Compound, Space group, Case, Method, Remark, Result
"aqueous-phase reaction of HF, aided by H₃O⁺, with the silicon nitride model compound Si(OH)₃-NH₂ to break the Si–N bond", -, "with 3 extra water molecules treated explicitly, 1 mol L⁻¹ preassembled etchant, via an associative pathway", ωB97M-V/SMD//B3LYP-D4, this method missed its lab check; ωB97M-V's Si-N barriers are far below those from measured etch rates, "gas-phase electronic contribution to the activation free energy at 25 °C 76.9 kJ/mol; solvation contribution to the Gibbs free energy of activation (implicit solvent, 25 °C) -37.9 kJ/mol; zero-point energy contribution to the Gibbs free energy of activation at 25 °C -10.8 kJ/mol; thermal contribution to the activation enthalpy (excluding zero-point energy) at 25 °C 2.5 kJ/mol; −TΔ‡S (25 °C) -6.1 kJ/mol"
"fluorinated wurtzite ZnO(10-10), with 11.9 F per nm²", -, "band of the antisymmetric Zn-F stretch of F bonded to two Zn (mixed with the antisymmetric Zn-O stretch of O bonded to four Zn; the lower in wavenumber of 2 such; 4 modes per cell), slab model with a cell area of 1.3 nm²", PBEsol, -, average bond length for the stretching mode 1.942 Å
aminated m-HfO₂(001) with 3.8 bridging NH₂/nm² and 3.8 bridging OH/nm², -, "full inhibitor layer of aniline (bound by aniline + NH2* → C6H6N* + NH3), in-plane cell area 1.06 nm², areal density of 3.8 molecules/nm²", r2SCAN+rVV10, this method missed its lab check on layers' densities and losses; the slab has a lower form, mean ΔE_rxn per molecule -0.12 eV; reaction energy of putting back the most weakly held molecule -0.22 eV
titanium trialuminide, I4/mmm, "C bound to the Ti vacancy, carbon with 4 Al and 1 Ti in its coordination shell", r2SCAN, -, shortest C-Al interatomic distance 1.96 Å; shortest C-Ti interatomic distance 2.01 Å; off-center displacement of C from the vacancy at the nearest ideal Ti site 1.87 Å
bare (0001) face of ruthenium, -, "reaction Hf(NMe2)4 → C8H23HfN4* + H* (by C-H scission; Hf(NMe2)4 = tetrakis(dimethylamido)hafnium) at a full inhibitor layer of (dimethylamino)trimethylsilane (bound by SiMe3(NMe2) → SiC5H14N* + ½ H2; 1.9 per nm²), less one molecule per cell,, 1.57 nm² periodic slab model", rev-vdW-DF2//r2SCAN+rVV10, "not checked against measurements; the inhibitors move aside, over an unknown barrier", reaction energy from the separated reactants to the adsorbed products -2.80 eV
Al₂O₃ bulk, R-3c, etch reaction 1/2 Al2O3(s) + 3 Hacac(g) → Al(acac)3(g) + 1.5 H2O(g), HSE06-D3(BJ)//r2SCAN+rVV10, only r2SCAN+rVV10 has a lab check's verdict, overall reaction energy per atom removed -0.06 eV
amorphous form of InGaZnO₄, -, "Ga atom (bonded to 4 O at 1.82 to 1.92 Å), defect-free, melt-quenched sample 5", HSE06 on r2SCAN geometries, such values missed their lab check; a learned potential made the glass, ⁷¹Ga quadrupolar coupling constant C_Q -20.1 MHz
CH₃O adlayer on the Si-terminated (10-11) surface of hexagonal MoSi₂, -, periodic surface cell of 1.07 square nanometres, rev-vdW-DF2, not checked against measurements, "E_f/adsorbate (mean) at 0.9 per nm², gas references CH₄, H₂O and H₂ -0.18 eV; E_f/adsorbate (mean) at 1.9 per nm², gas references CH₄, H₂O and H₂ -0.13 eV; E_f/adsorbate (mean) at 2.8 per nm², gas references CH₄, H₂O and H₂ -0.07 eV"
CuAu-type GaInAs₂, -, "In_As, total magnetic moment 1 μB for q = +1 and 0 μB for q = 0", DD-r2SCAN, "such barriers missed their lab check, and real ones can be far lower", "classical thermal barrier for electron capture from the 1D configuration-coordinate model, starting charge state +1 0.05 eV; electron capture barrier from Marcus theory (initial charge state +1) 0.07 eV; Marcus-theory energy barrier to hole capture, initial charge 0 0.00 eV"
SiO2 on Si0.75Ge0.25(001) strained to Si, -, Si atom (bonded to 2 O at 1.63 to 1.83 Å and 2 Si at 2.36 to 2.37 Å; 2.4 Å from the defect's centre; 0.7 Å into the Si0.75Ge0.25 from the interface) at interstitial H (charge +1; 1.0 Å into the amorphous SiO2 from the interface) in a stack, PBEsol ΔSCF on HSE06 geometries, atoms' shifts narrowly missed their lab check; one small model of the interface; the alloy is an ordered stand-in; the frozen core made Si's shifts 12% too large in test molecules, "Si 2p XPS chemical shift relative to the average binding energy inside defect-free Si₀.₇₅Ge₀.₂₅ 2.54 eV; initial-state term of the Si 2p XPS chemical shift, measured from the mean peak position within the Si₀.₇₅Ge₀.₂₅ layer of the defect-free model 2.07 eV; total Si 2p BE shift minus its initial-state part (ref. mean line inside defect-free Si₀.₇₅Ge₀.₂₅) 0.47 eV"
clean β-Si₃N₄(0001) surface, -, "Cl atom (bonded to Si of the surface) of reacted BCl3 (split into BCl2 (on N and Si) and Cl (on Si)), areal coverage of 0.67 per square nanometer", PBEsol ΔSCF on r2SCAN+rVV10 geometries, "its lab check passed, but had no case like this; the surface is metastable, as it has a lower form; other products may be lower", Cl 2p3/2 XPS peak position on a binding-energy scale zeroed at the adsorbate-free surface's vacuum level and calibrated with one measured line 205.20 eV
a free-standing (210) film of 3 cation layers cut from antipolar orthorhombic (Pbca) ZrO2, -, "indexed on a 10.1 × 5.3 × 5.1 Å cell, bare", r2SCAN on r2SCAN+rVV10 geometries, not checked against measurements, "polymorph energy of the bulk from which the slab was cut, measured from the monoclinic (P21/c) bulk 39.8 meV per cation"
single Sb impurity in carbon-doped silicon oxide (SiCOH) with 25% CH₂ bridging, -, "ground-state site in each structural model, averaged over models", r2SCAN+rVV10 on r2SCAN geometries, not checked against measurements; the glass is a bond-switching model; inside a band, trap level Et − Ev (3+/2+) -0.73 eV; trap level Et − Ev (2+/+) -0.19 eV
Ir(CH2CHCHCH2)Cp adsorbed on Ir(111), -, -, optB88-vdW//rev-vdW-DF2, the same calculation in rev-vdW-DF2 missed its lab check, "formation energy (against Ir(CH2CHCHCH2)Cp(g)) -1.06 eV; formation energy relative to Ir(s), CH₄(g) and H₂(g) 10.33 eV"
Σ57 (774)[1-10] symmetric tilt grain boundary in bcc Mo, -, -, r2SCAN, -, shortest Mo–Mo interatomic distance 2.39 Å
pair of neutral Cl and Hf atoms in vacuum, -, "lowest-lying state found, measured from the free-atom dissociation limit", scalar-relativistic PBE0, "not checked against measurements; lacks spin-orbit coupling, which matters here", V(r = 1.6 Å) 5.986 eV; V(r = 1.8 Å) -1.087 eV; V(r = 2 Å) -4.035 eV
4H-silicon carbide, -, "B_C-B_C, 4H polytype, charge +1, spin 1/2, on the quasi-cubic site of C and the quasi-cubic site of C, about C1 symmetry, nucleus: Si with 2 C at 1.83 to 1.84 Å and 2 B at 1.97 to 1.98 Å, 1.98 Å from the atom with the most spin", DD-PBE0 on HSE06 geometries, probably depends on the cell's size, atomic spin population (Voronoi partitioning) 0.001 electrons
"TiI4(a) → TiI3(a) + I(a) on the Si-terminated (111) face of TiSi2, Strukturbericht C54", -, -, harmonic transition-state theory on RPBE//rev-vdW-DF2, "the saddle has no imaginary mode on a rigid slab; the saddle is mainly another motion than the bond's breaking; the reactant is unbound in this method, so this means little", "200 °C forward rate constant, log10(k/s⁻¹) 11.4; 300 °C forward rate constant, log10(k/s⁻¹) 11.6; 400 °C forward rate constant, log10(k/s⁻¹) 11.7"
zinc blende AlN co-doped with 16.7% Ca and 16.7% Ti on the cation sites, -, "0 GPa, Al₃₂Ca₈Ti₈N₄₈ quasirandom supercell, single configuration", r2SCAN+rVV10, not checked against measurements, relative energy with respect to the wurtzite phase 77.8 meV per formula unit
amorphous In-Ga-Zn-O (In:Ga:Zn = 4:2:3), -, "In atom (with a share of the trapped electrons; neighbours O at 2.11, 2.18, 2.35, 2.42 and 2.43 Å; nearest metal Ga at 2.90 Å; 1.76 Å from the defect) at an O vacancy (charge 0; the missing O was bonded to 2 In and 1 Ga; nearest metals Ga at 1.6 Å, In at 1.8 Å, In at 1.9 Å, In at 3.1 Å and Ga at 3.3 Å)", LAK ΔSCF on r2SCAN geometries, not checked against measurements; a learned potential made the glass, indium 3d core-level binding energy minus its mean value in the film without defects -0.05 eV
bare (10-10)-oriented GaN substrate, -, "etch step *NH2 + *NH → *N + NH3(g) (NH3 forming from NH2 and a neighbouring NH; once the site has reacted with 3 HCl), lateral cell size: 0.99 nm²", transition-state theory on HSE06-D3(BJ)//r2SCAN+rVV10, not checked against measurements; the initial surface may have a lower form; the products lie above the transition state, "log₁₀ k at 25 °C (barrier crossing, k in s⁻¹) -40.5; log₁₀ k at 250 °C (barrier crossing, k in s⁻¹) -17.1; log₁₀ k at 600 °C (barrier crossing, k in s⁻¹) -4.6"
"SiMe3(NEt2) adsorbed on Si0.5Ge0.5(100)-(2×1), with one H on each dimer atom", -, associative (non-dissociative) adsorption at 0.82 nm⁻², rev-vdW-DF2//r2SCAN+rVV10, not checked against measurements; one random arrangement of the alloy, adsorption energy E_ads (negative = exothermic) -0.55 eV
product complex of the gas-phase protolysis Pt(MeCp)(CH3)3 + CH3OH → Pt(CH3O)(CH3)3 + MeCpH, -, singlet; MeCpH: 1-methylcyclopentadiene, r2SCAN-D4//ωB97X-D3(BJ), not checked against measurements, ΔH_298 with respect to the isolated reactants 47.2 kJ/mol
gas-phase dissociative electron attachment e⁻ + Se(OH)(OiPr) → Se(OH) + OiPr⁻, -, -, B2GP-PLYP-D3(BJ)//ωB97X-D3(BJ), not checked against measurements, 0 K thermochemical threshold energy 0.74 eV
gas-phase reaction CoCp(CO)(NMe3) → CoCp(NMe3) + CO, -, -, CCSD(T)//PBE0-D3(BJ), a ground state's spin is unsure, bond dissociation enthalpy (BDE) at 298 K 114.8 kJ/mol
single platinum atom on free-standing graphene with a V2(555-777) defect, -, -, RPBE on r2SCAN+rVV10 geometries, not checked against measurements, penetration barrier through the sheet from the landing site 3.30 eV
pair of neutral He and Ni atoms in vacuum, -, "lowest-lying state found, measured from the free-atom dissociation limit", scalar-relativistic Hartree-Fock, not checked against measurements, V(r = 0.05 Å) 11069.5 eV; V(r = 0.07 Å) 6966.7 eV; V(r = 0.1 Å) 4099.5 eV; V(r = 0.125 Å) 2877.5 eV; V(r = 0.15 Å) 2117.5 eV; V(r = 0.2 Å) 1237.4 eV
"N-doped amorphous In-Zn-O (one N_O, In:Zn = 2:1)", -, "charge +1, as N bonded to an O, with O bonded to Zn at 1.90 Å, Zn at 2.07 Å, Zn at 2.32 Å, and N bonded to Zn at 1.92 Å, In at 2.19 Å, In at 2.20 Å", r2SCAN, a learned potential made the glass, d(O–N) 1.549 Å; highest harmonic wavenumber of the defect with the host atoms frozen 749 cm^-1; Bader charge on that O atom -0.88 e; Bader charge on that N atom -0.92 e
Ge–Si bond cleavage in Ge(GeH₃)(SiH₃)(OH)-SiH₃ (a cluster model of SiGe) by HF in aqueous solution, -, "3 additional explicit water molecules, 1 M etchant, direct pathway without adduct formation", ωB97M-V/SMD//B3LYP-D4, this method missed its lab check; ωB97M-V's barriers for Ge and SiGe are far above those from measured etch rates, "gas-phase electronic contribution to the activation free energy at 25 °C 128.7 kJ/mol; solvation contribution to the Gibbs free energy of activation (implicit solvent, 25 °C) -20.0 kJ/mol; zero-point energy contribution to the Gibbs free energy of activation at 25 °C -6.7 kJ/mol; thermal contribution to the activation enthalpy (excluding zero-point energy) at 25 °C 0.3 kJ/mol; −TΔ‡S (25 °C) 51.8 kJ/mol"
the gas-phase dissociation SiEt(OMe)3 → SiEt(OMe)2 + OCH3, -, -, r2SCAN-D4//ωB97X-D3(BJ), not checked against measurements, BDE at 0 K 4.88 eV
amorphous form of Ga₂O₃, -, "Ga atom (neighbours O at 1.88, 1.92 and 1.93 Å; nearest metal Ga at 3.06 Å; 1.87 Å from the defect) with the most spin in its sphere at an O vacancy (charge +1; the missing O was bonded to 3 Ga; nearest metals Ga at 1.9 Å, Ga at 2.4 Å, Ga at 3.0 Å, Ga at 3.2 Å and Ga at 3.7 Å)", r2SCAN, a learned potential made the glass; this form is never the stable one in HSE06, atomic s spin population ρs in the PAW sphere 0.198 electrons; l = 1 projected spin population in the atom's PAW augmentation sphere 0.131 electrons; nd↑ − nd↓ in the atom's PAW sphere -0.001 electrons
bare (111) face of copper, -, "reaction AlMe2(OiPr) → AlMe(OiPr)* + Me* (AlMe2(OiPr) = isopropoxodimethylaluminium) at a full inhibitor layer of acetylacetone (enol) (bound by Hacac → C5H7O2* + ½ H2; 2.7 per nm²), less one molecule per cell,, 1.48 nm² surface unit cell, gas-phase pressure of 10 Pa", transition-state theory on rev-vdW-DF2//r2SCAN+rVV10, "not checked against measurements; a lower path may exist; from a constrained structure, not a true saddle; the inhibitors move aside, over an unknown barrier; the product can fall back, so it assumes a further step that takes 1 s; with estimated vibrations", "log10 of the net turnover frequency in s⁻¹ at 150 °C, neglecting competing reactions -8.3; log10 of the net turnover frequency in s⁻¹ at 250 °C, neglecting competing reactions -6.9; log10 of the net turnover frequency in s⁻¹ at 350 °C, neglecting competing reactions -7.9"